Calculated properties

Compound	Space group	Case	Theory	Mean atomic volume [Å³/atom]
Ti2InAl	P4/mmm, tetragonal	(100) biaxial strain, ε = -0.8%	GGA-PBEsol	17
PdNi2B	Cmcm	+0.5% biaxial strain in the (001) plane	r²SCAN	10
Ba2TlNbO6	R-3	-	GGA-PBEsol	15
Sr2YBiO2Te3	Cm, monoclinic	(001) biaxial strain, ε = +2.4%	PET-MAD-S 1.6 (machine-learned potential)	29